Computed values

1. yttrium gallium nitride (YGa$_{3}$N$_{4}$) (Cm): r2SCAN enthalpy of formation -0.76 eV per atom
2. tantalum gallium boride (Ta$_{5}$GaB$_{2}$) (I4/mcm): r2SCAN enthalpy of formation -0.57 eV per atom
3. lanthanum molybdenum oxide (La$_{7}$Mo$_{7}$O$_{30}$) (R-3): r²SCAN+U enthalpy of formation -2.84 eV per atom
4. Mg$_{2}$SnGeN$_{4}$ (Pc): r2SCAN enthalpy of formation -0.61 eV per atom